Calculated properties

PBE0 predicts that SnSiO4 in Pnc2 (+1.12% shear strain between [001] and [010]) has a calculated direct band gap of 4.658 eV. r²SCAN gives HfSnO4 in P4/nbm, #125 a volume of 11.1 Å³/atom. PET-MAD-S 1.6 (machine-learned potential) predicts that Al7N4P3 in R3m, #160 has a volume of 14.1 Å³/atom. PW91 gives NbNi2In in P4/mmm, #123 a D(E) averaged from about 0.2 eV below to about 0.2 eV above EF of 0.729 states/eV per atom and a Fermi velocity averaged over the Fermi surface of 3.108 10⁵ m/s. PW91 predicts that GeSi3 in R3m, #160 has a volume of 21.2 Å³/atom. HSE gives InAlN2 in Pmn21, #31 (biaxially strained by +3% in the (001) plane) a calculated direct band gap of 1.971 eV. Experimentally, Al0.5In0.5N (alloy, wurtzite, P63mc) has an optical gap of 2.56 eV (film, sputtered on sapphire, degenerate n-type 10^20-10^21 cm-3, Burstein-Moss shifted). GW (G₀W₀@PBE) gives GePN3 in Amm2, #38 a calculated direct band gap of 2.439 eV. GFN1-xTB (tight binding) predicts that SnSiGe2 in R3m, #160 (biaxially strained by -2% in the (0001) plane) has a volume of 24.9 Å³/atom. r²SCAN predicts that PtNiSi2 in Pmc21, #26 (remark: doubtful: it includes the strain energy of another functional's geometry) has a ΔEf of -0.58 eV per atom. rev-vdW-DF2 predicts that MnNbBr6 in P-31m, #162 has a ΔEf of -1.07 eV per atom. DFT-LDA gives Ga2AlSb3 in P3m1 an isotropic shear modulus μ (Hill approximation) of 32.48 GPa, a VRH Young's modulus of 82.00 GPa, an elastic constant C11 of 106.8 GPa, an elastic constant C12 of 36.74 GPa and an elastic constant C13 of 29.40 GPa. HSEsol predicts that Al4SbAs3 in P-43m, #215 (fixed Ga4SbAs3 cell) has a calculated direct band gap of 1.320 eV.